[PBE0-D3(BJ)/SMD//B3LYP-D4] aqueous oxidation of the Si-H bond of Si(NH2)3-H (a cluster model of hydrogen-rich nitride or polysilazane) by H2O2, 3 further explicit waters, etchant at 1 mol/L, multistep oxidation (remark: this method missed its lab check; in ωB97M-V/SMD it lies below a neighboring minimum, so is no barrier from that side): G(TS4) − G(separated reactants) at 25 °C (TS4 involving 2 H transfers) = 34.4 kJ mol⁻¹
[ωB97M-V/C-PCM//B3LYP-D4] aqueous silicon nitride etch step in which water breaks the Si-N bond of the model cluster SiF₃-NHSiH₃ with the help of ethylene diamine, 3 further explicit waters, etchant at 1 mol/L, associative path (remark: this method missed its lab check; in ωB97M-V/SMD it lies below a neighboring minimum, so is no barrier from that side): Gibbs free energy of the fourth transition state (H transfer) relative to the separated reactants at 25 °C = -15.8 kJ mol⁻¹, G(TS5, Si–N cleavage) − G(separated reactants) at 25 °C = -12.5 kJ mol⁻¹
[ωB97M-V/C-PCM//B3LYP-D4] HO₂⁻-induced Si–O scission in SiF₃-OSi(OH)₃ (a cluster mimicking SiO₂) in aqueous medium via a pathway that preserves the reagent's O–O bond, 3 further explicit waters, etchant at 1 mol/L, associative path (remark: this method missed its lab check): G(TS4) − G(separated reactants) at 25 °C (TS4 involving 2 H transfers) = -18.6 kJ mol⁻¹, ΔG(INT4) vs. separated reactants (adduct, 25 °C) = -22.6 kJ mol⁻¹, relative Gibbs energy of intermediate 5 (adduct, 25 °C, separated reactants = 0) = -41.9 kJ mol⁻¹, Gibbs energy of the sixth activated complex (Si-O cleavage) minus the summed Gibbs energies of the isolated reactants at 25 °C = -35.3 kJ mol⁻¹, ΔG of the product complex vs. separated reactants (25 °C) = -63.0 kJ mol⁻¹
[r²SCAN-D4/SMD//B3LYP-D4] aqueous cleavage of the Si-O bond of Si(CH2Cl)(OH)2-OSiH3 (a cluster model of a low-k film or a silane's monolayer) by HF with H3O⁺, 3 further explicit waters, etchant at 1 mol/L, its parts already together, associative path (remark: this method missed its lab check; the vibrations don't confirm a saddle): Gibbs free energy of the fourth transition state (Si-O bond cleavage) relative to the separated reactants at 25 °C = 47.8 kJ mol⁻¹
[ωB97M-V/SMD//B3LYP-D4] Si–N bond-breaking reaction between HF₂⁻ and a cluster mimicking silicon nitride (SiF₃-N(SiH₃)₂) under aqueous conditions, 3 further explicit waters, etchant at 1 mol/L, associative path (remark: this method missed its lab check): Gibbs free energy of the fourth transition state (Si-N bond cleavage) relative to the separated reactants at 25 °C = -54.0 kJ mol⁻¹, ΔG of the product complex vs. separated reactants (25 °C) = -79.3 kJ mol⁻¹
[ωB97M-V/SMD//B3LYP-D4] aqueous reaction of the HF₂⁻ ion with SiF₃-OB(OH)₂ (a model cluster for borosilicate glass) that breaks the Si–O bond, 3 further explicit waters, etchant at 1 mol/L, associative path (remark: this method missed its lab check): free energy of the fourth transition state (Si–O bond breaking with hydrogen transfer) with respect to the isolated reactants at 25 °C = -15.8 kJ mol⁻¹, ΔG of the product complex vs. separated reactants (25 °C) = -68.3 kJ mol⁻¹
[ωB97M-V/SMD//B3LYP-D4] Si-N bond breaking by HF(aq) plus H₃O⁺(aq) in SiCN modeled as a Si(CH₃)(NH₂)₂-NHSiH₃ cluster, 3 further explicit waters, etchant at 1 mol/L, its parts already together, associative path (remark: this method missed its lab check; no saddle was found, so a constrained structure stands in for it): Gibbs free energy of the fourth transition state (Si-N bond cleavage) relative to the separated reactants at 25 °C = -68.2 kJ mol⁻¹
[r²SCAN-D4/SMD//B3LYP-D4] the aqueous cleavage of the Si-N bond of Si(NH2)2(OH)-NHSiH3 (a cluster model of silicon nitride) by H3PO4 with H3O⁺, 3 further explicit waters, etchant at 1 mol/L, its parts already together, associative path (remark: this method missed its lab check; no saddle was found, so a constrained structure stands in for it): Gibbs free energy of the fourth transition state (Si-N bond cleavage) relative to the separated reactants at 25 °C = -51.1 kJ mol⁻¹